We ran G0W0 with spin-orbit coupling on TlLuS2 (R-3m) and found that its calculated Eg is 1.90 eV.
When Nb2FeB2 (P4/mbm) is calculated with r²SCAN, with independent particles, the 365 nm k value of the film is 2.54 and the Re(ñ) of the film at 365 nm is 3.05.
When CaGe4O9 (C2) is calculated with HSE06, the calculated direct gap Eg^dir is 5.24 eV and the calculated E_gap with SO coupling is 5.24 eV.
We ran r2SCAN on Sr2MnGaO5 (Ima2) and found that its mass density is 5.27 g/cm^3, its energy above the convex hull of competing phases is 2 meV atom⁻¹ and its cohesive energy Ec is 5.25 eV/atom.
We ran r2SCAN on K2NiF4-type Ba2ZrO4 and found that its κL along a at 300 K (BTE, r2SCAN) is 3.95 W/(m·K), its κL along b at 300 K (r2SCAN, phonon BTE) is 3.95 W/(m·K), its c-axis phonon thermal conductivity κph at T = 300 K (Boltzmann transport equation, r²SCAN meta-GGA) is 2.95 W/(m·K), its phonon MFP at 50% of cumulative κL at 300 K from the Boltzmann transport equation with r2SCAN is 11.0 nm, its isotopically pure average lattice thermal conductivity at 300 K (r2SCAN, BTE) is 3.63 W/(m·K) and its r2SCAN BTE 4ph share of heat-carrying phonon scattering at T = 300 K is 18.2 %.
When Ag2InGaO4 (P2/m) (temperature: 300, mass of: Ga, mass: 114.8) is calculated with Boltzmann equation in the hybrid HSE06, with Ga's mass set to 114.8, the relative coherence contribution to the lattice thermal conductivity at 300 K (BTE, HSE06, mass of one element modified) is 1.88 %, the four-phonon scattering fraction for heat-carrying phonons at 300 K (BTE, HSE06, one element's mass changed) is 15.4 %, the MFP above which phonons carry half of the heat at 300 K (HSE06 Boltzmann transport, mass of one element altered) is 96.3 nm, the a-axis phonon thermal conductivity κph at T = 300 K from HSE06 Boltzmann transport with one element's mass artificially changed is 9.92 W/(m·K), the HSE06 phonon thermal conductivity in the b direction at 300 K from Boltzmann transport theory with one element's mass artificially altered is 8.70 W/(m·K) and the κ_lat,c (300 K, BTE, HSE06, mass substitution on one element) is 20.49 W/(m·K).
When Ti8C3N4 (C2/m) (spin-orbit: if heavy) is calculated with r2SCAN, the 300 K resistivity of 8-nm-wide square nanowires from r2SCAN, corrected for spin-orbit interaction where applicable is 40.8 μΩ·cm.
When PbLa2Se4 (I-42d) is calculated with r²SCAN+rVV10, the bulk modulus K is 64 GPa.
We ran a learned potential, quasi-harmonic to first order, on a structure that the potential relaxed and DFT didn't on BaMn2O(PO4)2 (C2) and found that its orientationally averaged coefficient of linear thermal expansion α at 300 K from a machine-learned interatomic potential is 10.3 ppm/°C, its linear thermal expansivity α averaged over 300–1000 K with a machine-learned force field is 11.6 ppm/°C, its MLIP-predicted mode-averaged Gruneisen parameter at T = 300 K is 1.07 and its MLIP-predicted isochoric thermal pressure coefficient at 300 K is 2.30 MPa/K.
We ran r2SCAN on MgHgSi2P4 (I-4) and found that its κL along a at 300 K (BTE, r2SCAN) is 7.40 W/(m·K), its κL along b at 300 K (r2SCAN, phonon BTE) is 7.40 W/(m·K), its c-axis phonon thermal conductivity κph at T = 300 K (Boltzmann transport equation, r²SCAN meta-GGA) is 6.90 W/(m·K), its phonon MFP at 50% of cumulative κL at 300 K from the Boltzmann transport equation with r2SCAN is 178.3 nm, its isotopically pure average lattice thermal conductivity at 300 K (r2SCAN, BTE) is 7.33 W/(m·K) and its r2SCAN BTE 4ph share of heat-carrying phonon scattering at T = 300 K is 15.3 %.
We ran Boltzmann transport at a constant relaxation time (r²SCAN's bands fitted to HSE06's, with spin-orbit coupling) on ZnGa2GeN4 (I-42m) (temperature: 600, bands: hse06, doping: 19) and found that its CRTA Seebeck coefficient α at 600 K for 10¹⁹ cm⁻³ electron doping is -193 μV K⁻¹, its transport effective mass at an electron density of 10¹⁹ cm⁻³ and 600 K is 0.23 m_e, its Nv*K* for 10¹⁹ electrons/cm³ at T = 600 K is 0.9, its power factor S²σ at optimal electron doping at 600 K for a relaxation time of 10 fs is 5.1 μW/(cm K²), its maximum n-type power factor along the best axis at 600 K (τ = 10 fs) is 5.2 μW/(cm K²) and its n-type power factor anisotropy at 600 K (best-axis peak over worst-axis value at the same doping) is 1.0.
When SnGeO4 (P3121) is calculated with r2SCAN, the bulk modulus K is 25 GPa.
We ran LDA on the (112) Ti2NbBi surface (P42/mmc) and found that its WF is 3.91 eV.
We ran r²SCAN with the coupling to phonons on ZrIn3 (I4/mmm) and found that its r2SCAN Sommerfeld coefficient is 3.72 mJ/(mol K²).
We ran perturbation theory (r²SCAN) on Cs2SnSe3 (C2/m) and found that its ε_inf specified in the AMSET settings is 4.0.
When SnGe4Te4Se (R3m) is calculated with HSE06+D3, the cell volume per atom is 26.2 Å³/atom.